First-principles data

formula  case  theory  remark  log10 K_assoc at T = 25 °C
formation of the neutral complex [Mg(C3H2O4)(H2O)4] from [Mg(H2O)6]²⁺ and C3H2O4²⁻ with release of 2 H2O in aqueous solution  ligand, in any protonation state: malonate  r2SCAN-D4/SMD//B3LYP-D4 with 12 explicit outer waters  the same calculation in ωB97M-V/SMD missed its lab check; the method's mean absolute error on like measurements is 1.9 log units  3.4